Q: What does r2SCAN+rVV10 give for the Ba2ZrO4(001)/InAs(110) interface, lattice match 3?
A: The work of separation is 0.459 J m⁻², the shortest nearest-neighbour distance across the interface is 2.09 Å and the interfacial dipole is -1.58 eV.

Task: estimate the r2SCAN+rVV10 result for the WO3(001)/Cu2ZnSnS4(100) interface.
Answer: shortest nearest-neighbour distance across the interface 1.94 Å

Task: estimate the r2SCAN+rVV10 result for the Nb4AlC3(0001)/cubic CuI(111)A interface (remark: this method failed a lab check: work of separation).
Answer: work of separation 1.76 J m⁻²

Task: estimate the r2SCAN+rVV10 with HSE06 band edges result for the OsSb2(101)/SnO2(100) heterojunction, lattice match 2.
Answer: valence band discontinuity ΔEv (positive if higher in OsSb2) 3.33 eV and conduction band discontinuity ΔEc (positive if higher in OsSb2) 1.36 eV

Task: estimate the r2SCAN+rVV10 result for the 2D heterostructure PtS2/WTe2.
Answer: interface binding energy 16.3 meV Å⁻², d_int 3.60 Å and interfacial dipole 0.209 eV

Q: What does r2SCAN+rVV10 with HSE06 band edges give for the CaWO4(001)/Si(110) heterojunction, lattice match 3?
A: The valence band discontinuity ΔEv (positive if higher in CaWO4) is -3.91 eV and the conduction band discontinuity ΔEc (positive if higher in CaWO4) is 0.554 eV.

Task: estimate the r2SCAN+rVV10 result for Ca3AsI3 in I4132.
Answer: shear modulus of elasticity 18 GPa and Young's modulus (Y) 44 GPa

Task: estimate the r2SCAN+rVV10 result for the Nb2Se3(10-1)/rhombohedral Al2O3(01-12) interface.
Answer: shortest nearest-neighbour distance across the interface 2.81 Å and interfacial dipole -0.0904 eV

Q: What does r2SCAN+rVV10 with HSE06 band edges give for I4/mmm TiGa3(001) on Fm-3m YN(100) (remark: this method failed a lab check: a barrier's change between two metals on one substrate)?
A: The Schottky barrier height for electrons is -0.316 eV and the Schottky barrier height for holes is 1.38 eV.

Task: estimate the r2SCAN+rVV10 result for P63/mcm Hf5Ge3(0001) on R-3m Bi2Te3(0001) (remark: this method failed a lab check: work of separation).
Answer: work of separation 2.56 J m⁻²

Q: What does r2SCAN+rVV10 give for the Mo3B2(100)/TlBr(110) interface (remark: this method failed a lab check: work of separation)?
A: The work of separation is 1.66 J m⁻².

Task: estimate the r2SCAN+rVV10 result for the Sb(0001)/Sn-terminated Ti2SnC(0001) interface.
Answer: work of separation 0.640 J m⁻², equilibrium wetting angle θeq 0 deg and metal–substrate distance 2.90 Å

Q: What does r2SCAN+rVV10 give for the CoSi2(111)/ScAlN2(110) [wurtzite (10-10)] interface?
A: The shortest nearest-neighbour distance across the interface is 1.79 Å and the interfacial dipole is 2.79 eV.

Q: What does r2SCAN+rVV10 give for the V2AlC(0001)/Hf2S(0001) interface?
A: The work of separation is 4.33 J m⁻², the shortest nearest-neighbour distance across the interface is 2.61 Å and the contact potential difference (CPD) is 0.374 eV.

Task: estimate the r2SCAN+rVV10 with HSE06 band edges result for the MgIn2S4(100)/LiBr(100) heterojunction.
Answer: valence band discontinuity ΔEv (positive if higher in MgIn2S4) -0.339 eV and conduction band discontinuity ΔEc (positive if higher in MgIn2S4) -3.75 eV

Task: estimate the r2SCAN+rVV10 result for the Pt(111)/Mg-terminated KMgF3(001) interface (remark: this method failed a lab check: a work of adhesion's change between two substrates).
Answer: work of separation 0.580 J m⁻², interfacial work of adhesion (bounded above by 2γ of the metal) 0.577 J m⁻² and equilibrium wetting angle θeq 137 deg